DFT results

According to LDA, CuSbS in Pmn21 (remark: without LO-TO splitting) has a maximum zone-center phonon frequency (no LO-TO splitting) of 319 cm-1.

At the PET-MAD-S 1.6+D3(BJ) (machine-learned potential) level, Cd2HgZnTe4 in P3m1 shows a lowest q = 0 optical phonon frequency ν_opt (minus sign if imaginary) of 19.24 cm-1, an orientation-averaged phonon thermal conductivity at 300 K of 1.764 W m-1 K-1, a phonon thermal conductivity κph in the plane normal to c at 300 K of 2.015 W m-1 K-1, a κL along the c axis at 300 K of 1.263 W m-1 K-1 and an average κL at 300 K (isotopically pure) of 1.781 W m-1 K-1.

At the LDA level, GeSiC2 in P-6m2 shows a computed smallest direct gap of 1.639 eV.

According to r²SCAN-L, Ta2Mo2GeSi in P4mm has a density of states within about 0.2 eV of the Fermi energy of 0.722 states/eV per atom.

According to r²SCAN, Sc2InAl2N5 in R3m has an E_f of -1.3 eV atom⁻¹.

At the HSEsol level, CaRu2GeAs in I4mm shows a V/N of 17 Å³ per atom.

At the r²SCAN level, wolframite-type InVO4 (-3% biaxial strain in the (001) plane) shows a static dielectric constant κ of 37.

According to PBEsol, MgCd3S3Se in P3m1 (-1.2% biaxial strain in the (0001) plane) (remark: doubtful) has a relative permittivity εr (electronic contribution, averaged over directions) of 5.928 and a directionally averaged long-wavelength refractive index of 2.435.